DFT (LDA) gives Mn1 Ni1 Se2 (P-4m2, No. 115) a density of states within about 0.4 eV of the Fermi level of 0.673 states/eV per atom.
MS-B86bl predicts that Al1 Cd2 Rh4 Ti1 (P4/mmm, No. 123) (remark: doubtful: it includes the strain energy of another functional's geometry) has an energy of formation of -0.56 eV/atom.
TM gives Al1 Cr5 Ga1 Mo1 (Pmm2, No. 25) (1/1 SL) (remark: doubtful: the cell isn't fully relaxed) an energy of formation of -0.04 eV/atom.
DFT-PBEsol gives Ca4 Ge2 La1 Lu1 N2 (P4/mmm, No. 123) (2/2 SL) an energy of formation of -0.98 eV/atom.
DFT-HSE06 gives As2 Fe3 Hf1 Ti1 (R3m, No. 160) (2/2 SL) a volume of 13.3 Å³/atom.
DFT-PBEsol predicts that MgAlGaSe4 (P222) (3 + 3 superlattice) has a calculated band gap of 1.53 eV.
PET-OMat-S (machine-learned potential) gives Ag1 Te2 Y1 (P-3m1, No. 164) a volume of 29.0 Å³/atom.
DFT-PBEsol predicts that ordered Zr₄CuAs₀.₅P₀.₅ (P4/m, No. 83) (2/2 SL) has a volume of 18.5 Å³/atom.
PET-OMat-S (machine-learned potential) gives BaCo3Pb2 (P6/mmm) a shear modulus (Hill average) of 37.41 GPa, a Young's modulus (Hill average) of 92.64 GPa, an elastic constant C11 of 92.71 GPa, an elastic constant C12 of 26.94 GPa, an elastic constant C13 of 43.16 GPa and an elastic constant C33 of 134.9 GPa.
MACE-MPA-0 (machine-learned potential) predicts that Cu3 Ni3 Ti4 (Cmme, No. 67) (2/2 SL) has an energy of formation of -0.25 eV/atom.
PET-OMat-S (machine-learned potential) gives Ag1 Al1 S2 (P3m1, No. 156) an energy of formation of -0.69 eV/atom.
MACE-MPA-0 (machine-learned potential) predicts that K6 O1 S2 (P-3m1, No. 164) has an energy of formation of -1.03 eV/atom.
DFT-r2SCAN predicts that Ag1 Ca1 Mg1 Sr1 (Pm, No. 6) (1/1 SL) has an energy of formation of -0.13 eV/atom.
DFT-PBEsol predicts that Cd1 S3 Se3 Zn5 (R3, No. 146) (2/2 SL) has an energy of formation of -0.70 eV/atom.
MS-PBEl predicts that CoSn2 (I4/mcm) (remark: doubtful: it includes the strain energy of another functional's geometry) has an energy of formation of -0.08 eV/atom.
DFT-r2SCAN predicts that Ge1 Ir1 (P6₃/mmc, No. 194) has a density of 13.56 g/cm³, a mean distance to the nearest neighbour of 2.535 Å, a lattice constant a of 3.690 Å, a lattice constant c of 5.498 Å and a mean distance from Ge to its 6 nearest neighbours of 2.535 Å.
vdW-DF3-opt2 predicts that ordered PdTe₀.₅Se₀.₅S (P2₁, No. 4) (4/4 SL) (remark: doubtful: it includes the strain energy of another functional's geometry) has an energy of formation of -0.28 eV/atom.
SevenNet-l3i5 (machine-learned potential) predicts that Al2 Co2 Ga1 (P-3m1, No. 164) has an energy of formation of -0.49 eV/atom.
HSE06+D3(BJ) gives a free-standing 2D crystal of In1 Sb2 Se1 (remark: doubtful: it includes the strain energy of another functional's geometry) an energy of formation of -0.03 eV/atom.
r2SCAN+rVV10 gives Pt2 S2 Se6 Sn1 Zr1 (Pm, No. 6) (2/2 SL) (remark: doubtful: it includes the strain energy of another functional's geometry) an energy of formation of -0.74 eV/atom.
SCAN predicts that Ni2BC (Amm2) (1 + 1 superlattice) has a density of states within about 0.4 eV of the Fermi level of 0.462 states/eV per atom.
RPA@PBEsol gives Mo2CoNi (I4/mmm) (remark: doubtful: it includes the strain energy of another functional's geometry) an energy of formation of 0.08 eV/atom.
DFT-r2SCAN gives delafossite CuGaO2 (R-3m) an energy of formation of -1.51 eV/atom.
DFT-r2SCAN gives Hf2 P1 Sc1 (Cmcm, No. 63) an energy of formation of -0.83 eV/atom.
DFT-HSE06 predicts that Bi1 In1 Se1 Te1 (R3m, No. 160) (1/1 SL) has a calculated band gap of 0.34 eV.
DFT-HSE06 gives Ag1 Au1 Ba2 F2 O4 Sr2 (Cm, No. 8) (2/2 SL) a mean distance from Ba to its 3 nearest neighbours of 2.514 Å and a mean distance from Sr to its 3 nearest neighbours of 2.381 Å.
M11-L predicts that Al1 La1 Se1 Te1 (Pm, No. 6) (1/1 SL) has a hole mass (harmonic mean over directions) of 0.510 m_e.
PET-MAD-S 1.6 (machine-learned potential) predicts that CuInSeS (Pm) (2 + 2 superlattice) has an energy of formation of -0.60 eV/atom.
DFT-r2SCAN gives Co3Cu (Imm2) a calculated band gap of 0.00 eV.
DFT-HSE06 predicts that B2 Cr1 Mn1 (I-4m2, No. 119) (1/1 SL) has a net moment of 0.64 μB/atom.
WC predicts that rutile VO₂ (P4₂/mnm, No. 136) has a density of states within about 0.4 eV of the Fermi level of 0.559 states/eV per atom, a spin polarisation near the Fermi level of 75.66 % and a largest spin moment on one atom of 0.898 μB.
DFT-r2SCAN predicts that ScNbN2 (P63/mmc) has a volume of 10.8 Å³/atom.